First-principles data

When a Ge dangling bond (backed by three O) with Sb in place of the Ge near the interface of GeO2 on Ge(001) (3.6 Å into the amorphous GeO2 from interface 2) is calculated with HISS (remark: one site in one model; a nearby site is lower; a lower state of another sort isn't counted; not checked against measurements), the passivation reaction energy (negative if exothermic) exchanging atoms with rhombohedral Sb and Ge (Fermi level at mid-gap of Ge) is -0.59 eV.